DFT results

tetragonal TiNbCuAl5 (P4/mmm, No. 123), Ta_Nb, 1 in 4 by r2SCAN meta-GGA => energy of substitution 0.35 eV
η-TiNi3(0001) slab (P63/mmc, No. 194), 10.4 Å film by r2SCAN+rVV10 (remark: doubtful) => density of states within about 0.2 eV of the Fermi energy 0.525 states/eV per atom